r²SCAN+rVV10 predicts that the reaction Zr-O + CH3OH → Zr-OCH3 + H-O of one molecule with one Zr-O bond in amorphous-phase ZrO2 (product side, one reacting bond of 2.02 Å picked for a low-energy TS, attacked Zr centre bearing 6 O, departing O bearing 3 Zr at 130° and 132° to the reacting bond) (remark: a learned potential made the glass; other bonds change too; the attacked bond doesn't fully break) has a QTAIM charge of the attacked Zr center of 2.64 e, a Bader charge on the leaving O atom of -1.36 e, an atoms-in-molecules (AIM) net charge of the molecule's oxygen of -1.23 e and a Bader charge on the transferred H atom of 0.63 e.